Simulation summary

## V6Mo3MnCr2 (Cmmm)
AM05 results
remark: doubtful: it includes the strain energy of another functional's geometry
alloy formation enthalpy from the P4/mmm parent compounds V$_{2}$MoCr and V$_{2}$MoMn: -6.391 meV per atom